At the r2SCAN level, Sc5NbZn4 (space group P4/mmm, tetragonal) shows a Sc 3d partial density of states at the Fermi level per eV per Sc atom of 1.08, a Nb 4d partial density of states at the Fermi level per eV per Nb atom of 1.04 and a Zn 3d partial density of states at the Fermi level per eV per Zn atom of 0.021.
At the r2SCAN level, Hf5PdSn3 (space group P6_3/mcm, hexagonal) shows a formation energy per atom of -0.48 eV atom⁻¹.
According to r2SCAN+rVV10, Sn4Sb2TeSe (space group Fmm2) has a DOS at the Fermi level of 0.44 per eV per atom.
According to r2SCAN, VFe2Ni (space group P4/mmm) has a bare Drude plasma energy of 4.24 eV, a smallest principal value of unscreened ħω_p of 4.15 eV, a lowest plasmon energy ħω_pl of 12.87 eV, a solar energy absorption of an opaque layer of 39 %, a luminous transmittance T_lum for a 10 nm thin film of 10 % and a hyperbolic window width of 0.00 eV.